low-cristobalite SiO2 (101) facet terminated by single silanols at 4.9/nm², surface O atom (bonded to H and Si, and to Al of the adsorbate; level with the adsorbate-free surface's top heavy atom) beside the adsorbed product of the step O-AlCl2* + H2O → O-AlCl(OH)* + HCl (earlier: AlCl3 monomer binds at O-H and loses Cl as HCl), areal coverage of 0.61 per square nanometer; HSE06 ΔSCF on r²SCAN+rVV10 geometries (remark: its lab check passed, but had no case like this; the product may have lower forms); O 1s XPS peak position on a binding-energy scale zeroed at the adsorbate-free surface's vacuum level and calibrated with one measured line 540.33 eV; O 1s CLS relative to the substrate component 2.38 eV